Computed values

According to GGA-PBEsol, tantalum(V) oxide [C2/m, no. 12] (at 9 GPa) has a lowest zone-center optical phonon frequency (negative if imaginary) of -138.4 cm⁻¹, a mean clamped-ion dielectric constant of 5.415 and a n_avg (long-wavelength limit, mean over directions) of 2.327. Measurements on Ta2O5 (phase not stated) at ambient pressure find an electronic permittivity of 4.84 (from refractive index squared) and a refractive index of 2.24 (single crystal, at 514.5 nm).